Computed values

tetragonal Sc$_{4}$BBi$_{2}$ (space group I4/mmm) | DFT (r2SCAN) | first-neighbor distance r(Sc–B) 2.30 Å | first-neighbor distance r(Sc–Bi) 3.04 Å
tetragonal TaPd$_{9}$In$_{2}$ (space group P4/mmm) | DFT (r2SCAN) | shortest Pd–Pd bond length 2.74 Å | first-neighbor distance r(Ta–Pd) 2.74 Å | first-neighbor distance r(Pd–In) 2.80 Å
trigonal Nb$_{3}$Co$_{8}$Pt (space group P3m1) | DFT (r2SCAN) | shortest Co–Co bond length 2.33 Å | first-neighbor distance r(Nb–Co) 2.74 Å | first-neighbor distance r(Co–Pt) 2.77 Å
trigonal LiBiSnTe$_{3}$ (space group P3m1) | r2SCAN+rVV10 | first-neighbor distance r(Li–Te) 3.03 Å | first-neighbor distance r(Sn–Te) 3.05 Å | first-neighbor distance r(Bi–Te) 3.13 Å
cubic BaCu$_{3}$Rh$_{4}$O$_{12}$ (space group Im$\bar{3}$) | DFT (r2SCAN) | first-neighbor distance r(Cu–O) 1.86 Å | first-neighbor distance r(Rh–O) 2.02 Å | first-neighbor distance r(Ba–O) 2.73 Å
triclinic Y$_{2}$CP (space group P1) | DFT (r2SCAN) | shortest C–C bond length 1.40 Å | first-neighbor distance r(Y–C) 2.35 Å | first-neighbor distance r(Y–P) 2.70 Å
triclinic MgMn$_{5}$Ti(PO$_{4}$)$_{6}$ (space group P1) | r2SCAN+U | first-neighbor distance r(P–O) 1.50 Å | first-neighbor distance r(Ti–O) 1.82 Å | first-neighbor distance r(Mn–O) 1.85 Å | first-neighbor distance r(Mg–O) 1.95 Å
trigonal FeRhSbO$_{6}$ (space group P$\bar{3}$1c) | r2SCAN+U | first-neighbor distance r(Rh–O) 1.99 Å | first-neighbor distance r(Sb–O) 1.99 Å | first-neighbor distance r(Fe–O) 2.06 Å
tetragonal BaPt$_{4}$Ga$_{2}$ (space group P4$_{2}$/mnm) | DFT (r2SCAN) | first-neighbor distance r(Pt–Ga) 2.57 Å | first-neighbor distance r(Ba–Ga) 3.09 Å
RaPu(PO4)2 (space group C2/c) | r2SCAN+U | first-neighbor distance r(P–O) 1.54 Å | first-neighbor distance r(Pu–O) 2.32 Å | first-neighbor distance r(Ra–O) 2.88 Å
monoclinic Sc$_{5}$Se$_{8}$ (space group C2/m) | r2SCAN+rVV10 | first-neighbor distance r(Sc–Se) 2.60 Å
orthorhombic CuPdRh$_{2}$O$_{6}$ (space group Cmmm) | r2SCAN+U | first-neighbor distance r(Pd–O) 1.92 Å | first-neighbor distance r(Rh–O) 1.95 Å | first-neighbor distance r(Cu–O) 2.08 Å
monoclinic Mg$_{3}$In$_{2}$Cl$_{8}$ (space group C2/m) | r2SCAN+rVV10 | first-neighbor distance r(Mg–Cl) 2.47 Å | first-neighbor distance r(In–Cl) 2.96 Å
hexagonal Hf$_{3}$Rh$_{2}$Zn$_{3}$ (space group P$\bar{6}$2m) | DFT (r2SCAN) | first-neighbor distance r(Hf–Rh) 2.67 Å | shortest Zn–Zn bond length 2.71 Å
orthorhombic Ca$_{3}$Pd$_{3}$TlPb$_{2}$ (space group Amm2) | DFT (r2SCAN) | first-neighbor distance r(Pd–Pb) 2.85 Å | first-neighbor distance r(Pd–Tl) 2.90 Å | first-neighbor distance r(Ca–Pd) 3.09 Å
cubic Eu$_{4}$Mg$_{4}$Fe$_{3}$H$_{22}$ (space group P$\bar{4}$3m) | DFT (r2SCAN) | first-neighbor distance r(Fe–H) 1.58 Å | first-neighbor distance r(Mg–H) 1.86 Å | first-neighbor distance r(Eu–H) 2.42 Å
Zr3Ni12Ga (space group P4/mmm) | DFT (r2SCAN) | first-neighbor distance r(Ni–Ga) 2.48 Å | shortest Ni–Ni bond length 2.48 Å | first-neighbor distance r(Zr–Ni) 2.60 Å
triclinic Ba$_{2}$MgZn$_{5}$ (space group P1) | DFT (r2SCAN) | shortest Zn–Zn bond length 2.48 Å | first-neighbor distance r(Mg–Zn) 2.82 Å | first-neighbor distance r(Ba–Zn) 3.27 Å
monoclinic Sr$_{2}$TaVO$_{6}$ (space group P2$_{1}$/c) | r2SCAN+U | first-neighbor distance r(Ta–O) 1.96 Å | first-neighbor distance r(V–O) 1.98 Å | first-neighbor distance r(Sr–O) 2.59 Å
orthorhombic ScFe$_{6}$Al$_{6}$ (space group Immm) | DFT (r2SCAN) | shortest Fe–Fe bond length 2.46 Å | first-neighbor distance r(Fe–Al) 2.51 Å | first-neighbor distance r(Sc–Al) 2.83 Å
tetragonal V$_{4}$W$_{5}$Cr (space group P4/mmm) | DFT (r2SCAN) | first-neighbor distance r(W–Cr) 2.62 Å | first-neighbor distance r(V–W) 2.64 Å
tetragonal Ca$_{2}$CoCu$_{3}$Ge$_{4}$ (space group P$\bar{4}$m2) | DFT (r2SCAN) | first-neighbor distance r(Cu–Ge) 2.41 Å | first-neighbor distance r(Co–Ge) 2.42 Å | first-neighbor distance r(Ca–Ge) 3.13 Å
cubic Cu (space group Im$\bar{3}$m) | DFT (r2SCAN) | shortest Cu–Cu bond length 2.46 Å
cubic Na$_{2}$LiMnH$_{6}$ (space group Fm$\bar{3}$m) | DFT (r2SCAN) | first-neighbor distance r(Mn–H) 1.65 Å | first-neighbor distance r(Li–H) 1.94 Å | first-neighbor distance r(Na–H) 2.54 Å
triclinic C$_{32}$H$_{16}$I$_{2}$N$_{8}$Sn (space group P$\bar{1}$) | r2SCAN+rVV10 | first-neighbor distance r(C–H) 1.08 Å | first-neighbor distance r(C–N) 1.33 Å | shortest C–C bond length 1.38 Å | first-neighbor distance r(Sn–N) 2.05 Å | first-neighbor distance r(Sn–I) 2.84 Å
orthorhombic LaCu$_{6}$Al$_{6}$ (space group Immm) | DFT (r2SCAN) | shortest Cu–Cu bond length 2.51 Å | first-neighbor distance r(Cu–Al) 2.53 Å | shortest Al–Al bond length 2.62 Å | first-neighbor distance r(La–Al) 3.03 Å
BaSr2CaCu (space group P4/mmm) | DFT (r2SCAN) | first-neighbor distance r(Sr–Cu) 3.08 Å | first-neighbor distance r(Ba–Cu) 3.11 Å | first-neighbor distance r(Ba–Ca) 4.35 Å
tetragonal Ti$_{3}$RhZn$_{2}$ (space group P4mm) | DFT (r2SCAN) | first-neighbor distance r(Ti–Rh) 2.59 Å | first-neighbor distance r(Rh–Zn) 2.66 Å | first-neighbor distance r(Ti–Zn) 2.72 Å
tetragonal Zr$_{2}$Pd$_{2}$Cu$_{2}$InGa (space group P$\bar{4}$m2) | DFT (r2SCAN) | first-neighbor distance r(Pd–Ga) 2.72 Å | first-neighbor distance r(Zr–Pd) 2.72 Å | first-neighbor distance r(Zr–Cu) 2.73 Å | first-neighbor distance r(Cu–In) 2.82 Å
monoclinic IrZn$_{4}$Ga (space group C2/c) | DFT (r2SCAN) | shortest Zn–Zn bond length 2.47 Å | first-neighbor distance r(Ir–Ga) 2.50 Å
tetragonal LiTl$_{2}$BSe$_{4}$ (space group I$\bar{4}$) | r2SCAN+rVV10 | first-neighbor distance r(B–Se) 2.06 Å | first-neighbor distance r(Li–Se) 2.62 Å | first-neighbor distance r(Tl–Se) 2.72 Å
orthorhombic MgRhSi$_{2}$ (space group Cmcm) | DFT (r2SCAN) | first-neighbor distance r(Rh–Si) 2.47 Å | first-neighbor distance r(Mg–Rh) 2.53 Å